Within SCAN+rVV10, a neutral tellurium vacancy (site 3 of 6) in monoclinic WMo3S2Te6 (space group #8) (24-atom cell, chemical potentials of the pure elements) (remark: doubtful: it includes the strain energy of another functional's geometry) is found to have a defect formation energy of 2.98 eV.